Calculated properties

crystal & space group & system & functional & result \\
\hline
Ca₂CdPSb & Cmc2₁ & - & SCAN+rVV10 & formation energy -0.97 eV per atom \\
ordered Rb₀.₂K₀.₈F & C2/m & - & SevenNet-l3i5 (machine-learned potential) & formation energy -2.76 eV per atom \\
MoReS₂Te₂ & Imm2 & (110) face, 10.0 Å film & DFT (PBEsol) & ionization potential 4.72 eV \\
AsBiNa₆ & P6̄m2 & (112̄0) face, 13.1 Å film & HISS & ionization potential 3.78 eV \\